Simulation summary

formula, space group, functional, remark, mixing energy relative to GeTe and GeSe in the R3m structure [meV/atom]
Ge2 Se1 Te1, Pm, PBEsol, doubtful: it includes the strain energy of another functional's geometry, 21.10